Q: What does r2SCAN give for Ni2Co3Si10 in #166 (-3% uniaxial strain along [1-100])?
A: The c-axis length is 46.69 Å, the density is 5.097 g cm⁻³, the average nearest-neighbor distance ⟨d_NN⟩ is 2.267 Å, the distance from cobalt to the closest atom in its first coordination shell is 2.242 Å, the maximum distance from Co to its first-shell neighbors is 2.330 Å and the mean ε_trans is 0.950 %.

Q: What does PBE give for corundum-type Ti2O3 (+2% biaxial strain in the (10-10) plane)?
A: The c-axis length is 14.30 Å, the density is 4.431 g cm⁻³, the average nearest-neighbor distance ⟨d_NN⟩ is 2.031 Å, the distance from oxygen to the closest atom in its first coordination shell is 2.029 Å, the maximum distance from O to its first-shell neighbors is 2.099 Å and the lattice strain perpendicular to the (10-10) planes is -1.855 %.
Measurements on unstrained Ti2O3 (corundum type, R-3c) find a = 5.148, c = 13.63 Å. Measurements on unstrained Ti2O3 (hexagonal, R-3c) find a density of 4.6 g/cm³ (theoretical density).

Q: What does PBE give for CoFe2Mn in #166 (-2% uniaxial strain along [11-20]) (remark: doubtful)?
A: The c-axis length is 24.52 Å, the density is 8.612 g cm⁻³, the average nearest-neighbor distance ⟨d_NN⟩ is 2.444 Å, the distance from cobalt to the closest atom in its first coordination shell is 2.444 Å, the maximum distance from Co to its first-shell neighbors is 2.505 Å and the mean ε_trans is 0.543 %.

Q: What does PBE give for IrWO6 in #123 (+1% biaxial strain in the (100) plane)?
A: The c-axis length is 3.828 Å, the density is 7.097 g cm⁻³, the average nearest-neighbor distance ⟨d_NN⟩ is 1.903 Å, the distance from iridium to the closest atom in its first coordination shell is 1.899 Å, the maximum distance from Ir to its first-shell neighbors is 1.914 Å and the lattice strain perpendicular to the (100) planes is -0.779 %.